Simulation summary

Fr3YLu2S6 (space group C2/m) (at 4 GPa) was studied in r2SCAN meta-GGA, where its harmonic average of the effective mass of holes over crystal directions equals 0.544 m₀.
orthorhombic Bi₂TeO₆ (space group Cmce) (9 GPa) was studied in r2SCAN+rVV10, where its harmonic average of the effective mass of holes over crystal directions equals 3.585 m₀ and its median optical transition energy equals 7.588 eV.